Simulation summary

AgFe2Cl6 (space group C2) / r²SCAN+U+rVV10 / electrons per atom (filled shells, Ag 4d) 9.9 / band centre from the valence band top (filled shells, Ag 4d) -1.99 eV / electrons per atom (filled shells, Fe 3d) 6.0 / band centre from the valence band top (filled shells, Fe 3d) -5.11 eV / electrons per atom (filled shells, Cl 3p) 5.6 / band centre from the valence band top (filled shells, Cl 3p) -3.08 eV
KTlBeI4 (space group P21/m) / r²SCAN+rVV10 / mean Bader basin volume (K) 22.4 Å³ / mean Bader basin volume (Tl) 34.0 Å³ / mean Bader basin volume (Be) 2.7 Å³ / mean Bader basin volume (I) 50.0 Å³
Cs3Ti3Te11 (space group P21/c) / r²SCAN+rVV10 / volume 36.8 Å³/atom
Ba3InCl3F6 (space group P63/m) / r2SCAN / mean Bader basin volume (Ba) 23.9 Å³ / mean Bader basin volume (In) 11.4 Å³ / mean Bader basin volume (Cl) 31.5 Å³ / mean Bader basin volume (F) 14.0 Å³